Crystal & Symmetry & System & Theory & Remark & Mean electron effective mass [m_e] \\
\hline
AlGa$_{2}$As$_{3}$ & P6$_{3}$mc, hexagonal & - & DFT (PBE) & - & 0.04 \\
ordered MgSn$_{0.5}$Si$_{0.5}$As$_{2}$ & I-4, tetragonal & - & rev-vdW-DF2 & - & 0.07 \\
PbAs$_{2}$S$_{4}$ & Pnma, orthorhombic & -2.25% uniaxial strain parallel to [001] & DFT (PBE) & - & 0.27 \\
TiAl$_{2}$Ba$_{3}$O$_{8}$ & Cm, monoclinic & - & DFT (PBEsol) & doubtful & 3.68 \\
bismuth niobate & P-4m2, tetragonal & - & WC & doubtful & 0.63 \\
ordered In$_{0.5}$Ga$_{0.5}$N & Cm, monoclinic & -4.5% [001] uniaxial strain, lateral dimensions fixed & r²SCAN+D3(BJ) & - & 0.11 \\
SiWO5 & I4mm & - & DFT (PBE) & doubtful & 1.11 \\
ordered W$_{0.5}$Mo$_{0.5}$Te$_{2}$ & Pmmn, orthorhombic & -1.5% uniaxial strain parallel to [001] & rVV10 & - & 0.52 \\
zirconium oxide & P4$_{2}$/nmc, tetragonal & at a pressure of 7.5 GPa & optB88-vdW & - & 0.80 \\
Mg5ZnSe6 & C2/m & - & DFT (PBEsol) & - & 0.30 \\
La2YAl3O9 & P4/mmm & - & DFT (PBEsol) & - & 0.51 \\
Sc4YN5 & Immm & - & r²SCAN+rVV10 & doubtful & 0.22 \\
ordered In$_{0.5}$Ga$_{0.25}$Al$_{0.25}$P & P-4m2, tetragonal & (001)-plane biaxial strain: +1%, cell clamped out of plane & DFT (PBEsol) & - & 0.11 \\
vacancy-ordered double perovskite cesium hexachlorostannate(IV) & Fm-3m, cubic & +0.8% uniaxial strain parallel to [001] & DFT-LDA & - & 0.43 \\
HgPNI$_{2}$ & Amm2, orthorhombic & at a pressure of 3 GPa & rev-vdW-DF2 & doubtful: the k-points may have missed a band edge, or a crossing of bands & 0.71 \\
SnNa$_{4}$O$_{3}$ & Cc, monoclinic & -2.4% equibiaxial strain in (100) & DFT (r2SCAN) & - & 1.42 \\